| formula | symmetry | system | theory | remark | result |
|---|---|---|---|---|---|
| AlCl3 on fluorinated α-Al2O3(0001), terminal F density 5.1 nm⁻², bridging F density 5.1 nm⁻² | - | molecularly adsorbed at 0.73 per nm² | RPBE-D3//r2SCAN+rVV10 | not checked against measurements | adsorption energy (against half a free Al2Cl6 molecule) -0.64 eV |
| lone Rh atom on free-standing graphene with a single C vacancy, strained by +6% biaxially | - | - | rev-vdW-DF2 on r2SCAN+rVV10 geometries | the same calculation in r2SCAN+rVV10 missed its lab check | binding energy (at its deepest site, against the free atom, positive if bound) 9.66 eV; energy relative to the free atom (at the transition state for passing through) -8.27 eV; energy relative to an adatom on the pristine sheet (at its deepest site) -7.28 eV; energy relative to an adatom on the pristine sheet (at the transition state for passing through) -5.89 eV |
| amorphous HfO2 film surface with an areal OH density of 6.7/nm² | - | reaction WF6 → WF5* + F*, 1.19 nm² supercell, gas pressure 10 Pa | transition-state theory on rev-vdW-DF2//r2SCAN+rVV10 | this method missed its lab check on sticking probabilities; a higher saddle may lie on the way; includes a rearrangement of the surface; one patch of a glass that a learned potential made; other bonds change too; the product can fall back, so it assumes a further step that takes 1 s | log10 of the net rate per site in s⁻¹, ignoring competing reactions (150 °C) -2.1; log10 of the net rate per site in s⁻¹, ignoring competing reactions (250 °C) -1.6; log10 of the net rate per site in s⁻¹, ignoring competing reactions (350 °C) -1.2; log10 of the net rate per site in s⁻¹, ignoring competing reactions (450 °C) -1.7 |
| wolfram | Im-3m | substitutional Co dopant (Co_{W}) | RPBE | the same calculation in PBEsol missed its lab check | isotropic principal value of the elastic dipole (positive if it expands the crystal) -6.5 eV |
| conversion of aqueous [Co(H2O)6]²⁺ to [Co(C3H4N2)(OH)(H2O)4]⁺ by uptake of C3H3N2⁻ and loss of H2O | - | ligand, in any protonation state: pyrazole | r2SCAN-D4/SMD//B3LYP-D4 with no outer waters | the same calculation in ωB97M-V/SMD missed its lab check; the method's mean absolute error on like measurements is 8.8 log units | log10 of the binding constant at 25 °C 14.3 |
| SiH4 on clean Re(0001) | - | molecularly adsorbed at 0.95 per nm² | r2SCAN+rVV10 | partly dissociated, with a bond stretched by over 18% | net Bader charge on the adsorbate -0.31 e; work function change on adsorption -0.37 eV |
| the reaction Ti(NH)I3* → Ti(NH)I2* + I* on N/Ti-terminated TiN(100) | - | - | RPBE//rev-vdW-DF2 | - | activation barrier from the adsorbed reactant 0.37 eV |
| SiCl(CH3)3* fragmentation step giving SiCl(CH3)2* + CH3* on an Co(0001) slab | - | - | harmonic transition-state theory on rev-vdW-DF2 | this method missed its lab check on barriers; the path may rise further; only an estimate, as no saddle converged; further bonds break past the saddle | log10 of the forward rate constant in s⁻¹ (200 °C) 2.1; log10 of the forward rate constant in s⁻¹ (300 °C) 3.7; log10 of the forward rate constant in s⁻¹ (400 °C) 4.9; log10 of the backward rate constant in s⁻¹ (300 °C, per site at unit coverages) -0.8; log10 of the reaction probability per collision from the gas (300 °C) -7.7 |
| near-interface Si vacancy in Si3N4/Si(001) | - | Si side of interface 1, d = 3.8 Å | HISS | one site in one model; shallow levels aren't counted; the defect moves or rebonds away from this site; includes a wider rearrangement of the stack; the carrier is trapped on other atoms nearby | stable charge with the Fermi level at the VBM of Si 2 e; stable charge with the Fermi level at the CBM of Si -2 e |
| InGaZnO4 quenched into the amorphous state at 270 K ps⁻¹ | - | O atom (bonded to 2 Ga and 1 Zn; 2.39 Å from the defect) at an O vacancy (charge +2; the missing O was bonded to 2 In and 2 Zn; nearest metals In at 2.4 Å, Zn at 2.4 Å, In at 2.4 Å, Zn at 2.5 Å and Zn at 3.2 Å) | HSE06 on r2SCAN geometries | such values missed their lab check; a learned potential made the glass | quadrupole coupling C_Q of ¹⁷O 4.72 MHz |
| α-cristobalite SiO2(101) with 4.9 single silanols per nm² | - | Si atom (in Cl4H2NSi2; bonded to N, Cl and Si, and to O of the surface) of the adsorbed product of the step O-Si(SiCl3)Cl2* + NH3 → O-Si(SiCl3)Cl(NH2)* + HCl (earlier: Si2Cl6 binds at O-H and loses Cl as HCl; SiCl3 = trichlorosilyl), coverage 0.61 per nm² | r2SCAN on r2SCAN+rVV10 geometries | the product may have lower forms | Bader charge of Si (ground state) 2.53 e; Bader charge of Si (with the core hole, counting its charge) 1.88 e; adsorbate's gain of Bader electrons with the core hole (which overstates the charge transfer) 0.21 |
| amorphous In-Ga-Zn-O (In:Ga:Zn = 5:1:3) | - | O atom (bonded to 3 In and 1 Zn; 2.91 Å from the defect) at interstitial H (charge -1; as H on metal; nearest metals In at 1.8 Å, In at 2.1 Å, Zn at 2.3 Å, In at 3.2 Å and In at 3.3 Å) | HSE06 on r2SCAN geometries | such values missed their lab check; a learned potential made the glass; usually not the lowest form at this charge; includes a lasting rearrangement of the glass; the sign means little, as η is near 1 | quadrupole coupling C_Q of ¹⁷O 1.50 MHz |
| amorphous In-Ga-Zn oxide (In:Ga:Zn = 4:1:1) | - | O atom (neighbours Ga at 1.91 Å (which has 4 O), Zn at 2.04 Å (4 O), In at 2.14 Å (5 O), In at 2.21 Å (6 O); 3.8 Å from the defect) at an O vacancy (charge +2; the missing O was bonded to 2 In, 1 Ga and 1 Zn; nearest metals Ga at 2.3 Å, In at 2.3 Å, In at 2.5 Å, Zn at 2.7 Å and In at 3.6 Å) | LAK on r2SCAN geometries | such values missed their lab check; a learned potential made the glass; includes a lasting rearrangement of the glass | quadrupole coupling C_Q of ¹⁷O 1.82 MHz; field-gradient asymmetry η 0.64 |
| Sc-doped layered hexagonal GaN (16.7% of cation sites, layers held flat) | - | εxx = εyy = +1% referred to the wurtzite phase's (0001) plane, one SQS realization, Ga40Sc8N48 | DFT (PBEsol) | not checked against measurements | lattice constant a 3.270 Å; lattice constant c 4.856 Å |
| SiO2/Si3N4 interface | - | O atom (bonded to 2 Si at 1.67 to 1.68 Å and 1 Na at 2.56 Å; bonded to the added Na; 4.1 Å into the amorphous SiO2 from the interface) at interstitial Na (charge +1; 2.9 Å into the amorphous SiO2 from the interface) in a stack | HSE06 ΔSCF | atoms' shifts narrowly missed their lab check; one small model of the interface | core-level O 1s binding-energy shift (relative to the mean line inside the amorphous SiO2 without the defect) 1.10 eV |
| otherwise passivated Si(110):H surface | - | reaction SiH2CH3* + H* → SiH2* + CH4(g) (elimination from an adsorbed fragment; the group's CH3 leaves with the other site's H) at two bonded surface atoms (Si-SiH2CH3 and Si-H), cell area 1.25 nm² | r2SCAN+rVV10 | other bonds change too; the path's product lies well above the lowest | zero-point correction to the reaction energy (to the separated products) -0.01 eV |
| hexagonal close-packed ruthenium metal | - | migration of the Mn_{Ru}–V_{Ru} pair, path: the lowest for long-range travel | DFT (PBEsol) | - | migration barrier 2.04 eV |
| gas-phase electron-impact dissociative ionization Si2H3 + e⁻ → H⁺ + SiH2Si + 2e⁻ | - | parent molecule: disilenyl radical | ωB97M-V//ωB97X-D3(BJ) | not checked against measurements | thermochemical threshold energy at 0 K 16.22 eV |
| gas-phase reaction CoCp(CO) + SiF(OH)(OSiH3)2 → CoH(OSiF(OSiH3)2)Cp(CO) | - | second reactant: a molecular model of a silanol beside a fluoride; surface modeled: silica | transition-state theory with Eckart tunneling on PBE0-D3(BJ)//ωB97X-D3(BJ) | not checked against measurements; needs a change of spin, so may be far slower | log10 of the rate constant in cm³ molecule⁻¹ s⁻¹ (100 °C, singlet path, high-pressure limit) -30.3; log10 of the rate constant in cm³ molecule⁻¹ s⁻¹ (200 °C, singlet path, high-pressure limit) -27.8; log10 of the rate constant in cm³ molecule⁻¹ s⁻¹ (300 °C, singlet path, high-pressure limit) -26.1; log10 of the rate constant in cm³ molecule⁻¹ s⁻¹ (400 °C, singlet path, high-pressure limit) -24.8 |
| reaction Rh(C2H4)(Cp)* → Rh(C2H4)* + (Cp)* on Al/Rh-terminated RhAl(110) | - | - | rev-vdW-DF2 | this method puts whole depositions too far uphill | reaction energy (each species adsorbed separately) 0.07 eV |
| amorphous In-Ga oxide (In:Ga = 1:2) | - | O atom (bonded to 3 Ga at 1.84 to 1.95 Å), defect-free, quenched sample 1 | r2SCAN meta-GGA | such values missed their lab check; a learned potential made the glass | quadrupole coupling C_Q of ¹⁷O 6.61 MHz; field-gradient asymmetry η 0.63 |
| polar orthorhombic (Pca21) ZrO2 with Fe on 18.8% of the cation sites and compensating vacancies on 4.69% of the O sites | - | stress-free, one quasi-random Zr26Fe6O61 cell | DFT (PBEsol) | not checked against measurements; the gap is narrow, which makes responses unsure | Hill bulk modulus 147 GPa; Hill shear modulus 70 GPa |
| palladium ad-atom on a free-standing single sheet of hexagonal BN | - | - | HSE06 hybrid DFT | such values missed their lab check | transition level above valence band (+1/0) 0.33 eV; transition level relative to the vacuum level (+1/0) -6.24 eV; transition level above valence band (0/-1) 5.20 eV; transition level relative to the vacuum level (0/-1) -1.37 eV |
| CH3CH(CH3)OH(a) → CH3C(CH3)OH(a) + H(a) on the Cu(111) facet | - | - | RPBE//rev-vdW-DF2 | not checked against measurements | reaction energy (each species adsorbed separately) 1.34 eV |
| elementary step *CH3NC → *CH2NC + *H over Sc/Si-terminated ScSi(010) (lattice parameters ordered c < a < b) | - | - | RPBE//rev-vdW-DF2 | - | activation barrier from the adsorbed reactant 1.16 eV |
| hexagonal germanium oxide | - | Ge-site Hf (Hf_{Ge}), lowest formation energy configuration for each q | HSE06 hybrid DFT | the supercell may bias an open shell's anisotropy; not checked against measurements | change in formation energy at a hydrostatic volume change of -1.5% (charge +1, Fermi level at the valence band top) 53 meV; change in formation energy at a hydrostatic volume change of +1.5% (charge +1, Fermi level at the valence band top) -54 meV; change in formation energy at -2% biaxial strain in the (001) plane (charge +1, Fermi level at the valence band top) 103 meV; change in formation energy at +2% biaxial strain in the (001) plane (charge +1, Fermi level at the valence band top) -97 meV; change in formation energy at -1% strain under uniaxial stress along [100] in the most favourable orientation (charge +1, Fermi level at the valence band top) -18 meV; change in formation energy at +1% strain under uniaxial stress along [100] in the most favourable orientation (charge +1, Fermi level at the valence band top) -37 meV |
| amorphous oxide of In and Ga in the atomic ratio 1:1 | - | O atom (bonded to 1 In and 2 Ga at 1.89 to 2.21 Å), no defects, quench #3 | HSE06 on r2SCAN geometries | such values missed their lab check; a learned potential made the glass | quadrupole coupling C_Q of ¹⁷O 3.13 MHz |
| clean molybdenum (110) surface | - | bis(ethylbenzene)molybdenum adsorbed on a full inhibitor layer of acetic acid (bound by AcOH → C2H3O* + O* + ½ H2; 3.9 per nm²), less one molecule per cell,, surface cell area 1.54 nm² | r2SCAN+rVV10 | the adsorbed precursor is ionized, so this holds only at about one per cell | shortest distance from the molecule's H to an inhibitor's O 2.16 Å; height of the precursor's Mo above the undisturbed layer's top heavy atom 2.0 Å; net Bader charge of the adsorbed molecule 0.44 e |
| zinc-blende Ge0.5Si0.5 | F-43m | Si-site Au (Au_{Si}) | HSE06 hybrid DFT | unreliable, as a larger cell changes the relaxation energy greatly | mean phonon energy (hole capture at charge -1) 30 meV |
| the reactant complex of the gas-phase reaction HF + Si(OCH3)(OSiH3)3 → CH3OH + SiF(OSiH3)3 | - | singlet; second reactant: a molecular model of a methoxy group; surface modeled: silica | ωB97X-D3(BJ) | - | H-F distance (bond that the reaction breaks) 0.95 Å; H-F Mayer bond order (bond that the reaction breaks) 0.91; Si-O distance (bond that the reaction breaks) 1.64 Å; Si-O Mayer bond order (bond that the reaction breaks) 1.12; H-O distance (bond that the reaction forms) 1.63 Å; H-O Mayer bond order (bond that the reaction forms) 0.09 |
| aluminium | Fm-3m | step edge parallel to [010] between (100) terraces, vicinal model: unreconstructed (701), single-height steps, terrace width = 14.1 Å | r2SCAN+rVV10 on rescaled PBEsol geometries | such dipoles came out smaller than the few measured ones | step dipole moment per period (positive if it lowers the work function) 0.094 D |
| gas-phase dissociation ZnEtF⁻ → ZnEt⁻ + F | - | - | ωB97M-V//ωB97X-D3(BJ) | not checked against measurements; the ion is at best metastable; a dipole-bound anion wouldn't show in this basis | dissociation energy at 0 K 4.68 eV |